Ir(111)-(2×2)-O (θ = 1/4, fcc sites), surface Ir atom (bonded to 9 Ir, and to C of the adsorbate; 1.2 Å below the adsorbate-free surface's top heavy atom) beside intact adsorbed pyrrole, adsorbed at a surface density of 0.98 × 10¹⁴ per cm²; r²SCAN on r²SCAN+rVV10 geometries (remark: a bond of the surface opens); atoms-in-molecules (AIM) charge on Ir in the ground state 0.10 e; QTAIM charge of Ir in the presence of the core hole, including the hole's charge -0.09 e